First-principles data

According to r2SCAN, Bi4Nb2O11 in P-1, #2 has a static dielectric constant κ of 84.1.
At the r²SCAN+rVV10 level, hafnium triselenide in P2_1/m, #11 (at 300 K) shows a κ_L,a of 4.5 W/m·K, a κ_ph ∥ b of 8.2 W/m·K and a κ_L,c of 0.91 W/m·K.